compound & case & functional & remark & result \\
\hline
Sb-doped GaN (P63mc, 6.25% of N sites substituted, 2.7×10²¹ cm⁻³) & regularly spaced neutral dopants, constrained to the pristine r2SCAN cell, no SO coupling & r²SCAN & not checked against measurements & change in CBM energy due to doping, with the host atom cores as reference -0.074 eV; spectral weight retained by the conduction band edge 78 %; CBM weight on Sb 0.9 % \\
In-doped diamond (Fd-3m) with [In] = 2.8×10²¹ cm⁻³ (1.56 at.% on C sites) & regularly spaced neutral dopants, constrained to the pristine r2SCAN cell, no SO coupling & LAK on r2SCAN geometries & not checked against measurements & change in CBM energy due to doping, with the host atom cores as reference 0.044 eV; spectral weight retained by the conduction band edge 88 %; CBM weight on In 3.3 %; conduction-band-edge spin splitting ΔE$_{c}$ (minority − majority) 0.020 eV \\
4H-SiC (P63mc) with Be on 2.78% of the Si sites (1.3×10²¹ cm⁻³) & periodic array of neutral dopants, site beside 4 C (hexagonal), at the undoped r2SCAN lattice, site symmetry 3m, no spin-orbit coupling & HSE06 on r2SCAN geometries & not checked against measurements; another form is close in energy, and other methods may prefer it; its carriers are neither clearly free nor bound & change in CBM energy due to doping, with the host atom cores as reference 0.131 eV; spectral weight retained by the conduction band edge 99 %; CBM weight on Be 0.2 % \\
Mn-doped ZnO (P63mc, 2.78% of Zn sites substituted, 1.2×10²¹ cm⁻³) & regularly spaced neutral dopants, constrained to the pristine r2SCAN cell, no SO coupling & TASK on r2SCAN geometries & not checked against measurements & change in CBM energy due to doping, with the host atom cores as reference 0.032 eV; spectral weight retained by the conduction band edge 99 %; CBM weight on Mn 1.0 %; conduction-band-edge spin splitting ΔE$_{c}$ (minority − majority) 0.069 eV \\
P-substituted In$_{2}$O$_{3}$ (Ia-3, 6.25% of the In sublattice, dopant concentration 1.9×10²¹ cm⁻³) & neutral dopant in a periodic supercell, site coordinated by 6 O, undoped r2SCAN lattice parameters, site symmetry 2, without SOC & LAK on r2SCAN geometries & not checked against measurements; the host is distorted throughout the cell & change in CBM energy due to doping, with the host atom cores as reference -0.241 eV; spectral weight retained by the conduction band edge 84 %; CBM weight on P 1.2 % \\
Mn-doped Si (Fd-3m, 3.9×10²⁰ cm⁻³, 0.781 at.% substitutional Mn) & regularly spaced neutral dopants, constrained to the pristine r2SCAN cell, no SO coupling & LAK on r2SCAN geometries & not checked against measurements & change in CBM energy due to doping, with the host atom cores as reference 0.021 eV; spectral weight retained by the conduction band edge 93 %; CBM weight on Mn 6.3 %; conduction-band-edge spin splitting ΔE$_{c}$ (minority − majority) -0.049 eV \\